Computed values

| Formula | Symmetry | Method | Result | measured |
|---|---|---|---|---|
| CuNiSbS3 | P212121 | r2SCAN meta-GGA | density 5.02 g/cm³; energy above competing phases -7 meV/atom; cohesive energy 3.71 eV/atom | density 4.97 g/cm³ (lapieite) |
| Ba2W2N5 | No. 12 | r2SCAN+rVV10 | density 7.90 g/cm³; energy above competing phases -35 meV/atom; cohesive energy 5.99 eV/atom; states at Fermi level 0.12 per eV per atom | - |
| MoTeSe | P63mc | r2SCAN+rVV10 | density 7.29 g/cm³; energy above competing phases 24 meV/atom; cohesive energy 4.24 eV/atom | - |
| D024 TiPd3 | No. 194 | r2SCAN meta-GGA | density 10.32 g/cm³; energy above competing phases -83 meV/atom; cohesive energy 4.90 eV/atom; states at Fermi level 0.31 per eV per atom | - |
| KAlTe2 | I4/mcm | r2SCAN+rVV10 | density 4.21 g/cm³; cohesive energy 3.37 eV/atom | - |
| CuSbTe | No. 31 | r2SCAN meta-GGA | density 7.17 g/cm³; energy above competing phases 93 meV/atom; cohesive energy 2.89 eV/atom; states at Fermi level 0.36 per eV per atom | - |
| Mg2PbSiP4 | No. 82 | r2SCAN meta-GGA | density 3.60 g/cm³; energy above competing phases 99 meV/atom; cohesive energy 3.43 eV/atom | - |
| LiTiIrAl | No. 216 | r2SCAN meta-GGA | density 8.11 g/cm³; energy above competing phases -59 meV/atom; cohesive energy 5.03 eV/atom; states at Fermi level 0.80 per eV per atom | - |
| Nb2Fe3Ga | No. 194 | r2SCAN meta-GGA | density 8.45 g/cm³; energy above competing phases 6 meV/atom; cohesive energy 5.13 eV/atom; states at Fermi level 0.98 per eV per atom | - |
| ErAsSe | No. 62 | r2SCAN+rVV10 | density 8.30 g/cm³; energy above competing phases -62 meV/atom; states at Fermi level 0.01 per eV per atom | - |
| Pb2PtO6 | No. 136 | r2SCAN meta-GGA | density 10.02 g/cm³; energy above competing phases 38 meV/atom; cohesive energy 4.00 eV/atom; states at Fermi level 0.04 per eV per atom | - |
| BaCu2Se2 | No. 62 | r2SCAN meta-GGA | density 6.47 g/cm³; energy above competing phases 1 meV/atom; cohesive energy 4.03 eV/atom | - |
| Hf3ZrBN3 | R3m | r2SCAN meta-GGA | density 11.46 g/cm³; energy above competing phases 84 meV/atom; cohesive energy 7.27 eV/atom; states at Fermi level 0.22 per eV per atom | - |
| MgTi2N3 | No. 164 | r2SCAN meta-GGA | density 4.65 g/cm³; energy above competing phases -1 meV/atom; cohesive energy 5.94 eV/atom; states at Fermi level 0.25 per eV per atom | - |
| K2Mg2Si2O7 | No. 162 | r2SCAN meta-GGA | density 3.34 g/cm³; energy above competing phases 12 meV/atom; cohesive energy 5.45 eV/atom | - |
| Ba2Zn7F18 | No. 2 | r2SCAN meta-GGA | density 5.23 g/cm³; energy above competing phases -9 meV/atom; cohesive energy 4.09 eV/atom | - |